DFT results

DFT (LDA) run on intermetallic ZrCo5 [F-43m], V(Zr) (q = 0) center, 24-atom cell, Co-rich (remark: doubtful: it includes the strain energy of another functional's geometry) finished: defect formation energy = 5.37 eV
r2SCAN+SOC run on Sr2Ir2GaSi (strontium iridium gallium silicide) [P4mm], Ar(i) (q = 0) center, 24-atom cell, from the pure elements finished: defect formation energy = 2.54 eV